DFT results

## a 2-atom Cu cluster on Si(100)-(2×1), with one OH and one H on each dimer, and every OH on the same side of the row, lowest flat-lying form
r²SCAN+rVV10 results
remark: an atom lies within the surface
min. d(Cu–Cu), intracluster: 2.26 Å
shortest adsorbate–H(surface) distance: 1.72 Å
overall charge state of the cluster from Bader charge analysis: 0.04 e
net Hirshfeld spin moment of the cluster: 0.0 μ_B
E_adh, frozen free-cluster reference (positive = bound): 2.92 eV

## Cu4 supported on trimethylsilylated α-cristobalite SiO2(101) with OSiMe3 and OH surface densities of 2.4 and 2.4 nm⁻², respectively, most stable three-dimensional or standing geometry
r²SCAN+rVV10 results
remark: may include a change of the surface itself; an atom lies within the surface
min. d(Cu–Cu), intracluster: 2.24 Å
shortest adsorbate–H(surface) distance: 1.87 Å
overall charge state of the cluster from Bader charge analysis: 0.08 e
net Hirshfeld spin moment of the cluster: 0.0 μ_B
E_adh, frozen free-cluster reference (positive = bound): 2.02 eV